## P63/mmc WSe2(0001) on R-3 ScCl3(0001)
r2SCAN+rVV10 results
work of separation: 0.23 J/m²
shortest distance across: 3.57 Å
interface dipole: 0.05 eV